{"compound": "amorphous-phase InGaZnO4", "system": "O atom (bonded to 1 Ga and 2 Zn; 2.92 Å from the defect) at interstitial H (charge -1; as H on metal; nearest metals Zn at 1.7 Å, Zn at 1.7 Å, Ga at 2.8 Å, Zn at 3.4 Å and Ga at 3.5 Å)", "method": "r2SCAN", "remark": "not checked against measurements; a learned potential made the glass; usually not the lowest form at this charge; includes a lasting rearrangement of the glass; without the cell's charged background, about 0.2 eV higher per unit of positive charge; with the core hole its sign may differ", "O 1s XPS binding energy shift (initial-state approximation) referenced to the mean of all O sites in the defect-free film [eV]": -0.48, "O 1s binding energy shift in the initial-state approximation, relative to the same atom without the defect [eV]": -0.14}